Calculated properties

r2SCAN meta-GGA gives Mo2Cr2CN3 (space group #187) (P-6m2 configuration, 15% heteroatomic pairs) (remark: doubtful: it includes the strain energy of another functional's geometry) an energy relative to the P3m1 order of 20.09 meV/atom.
LDA (VWN) predicts that Pt2Mo-type VNi2 (space group #71) (under an applied pressure of 4.5 GPa) has a density of states within about 0.2 eV of the Fermi level of 0.874 states/eV per atom and a mean Fermi velocity of 3.438 10⁵ m/s.